First-principles data

Crystal  Space group  Method  Remark  Result
A15 V3Pt  -  r²SCAN  without LO-TO splitting  top optical phonon 298 cm⁻¹
Rb2HPO4·2H2O  P21/c, #14  HSE06  -  electronic permittivity 2.23; refractive index 1.49; birefringence 0.014; reflectance below the gap 0.039; electronic polarisability 12.0 Å³ per formula unit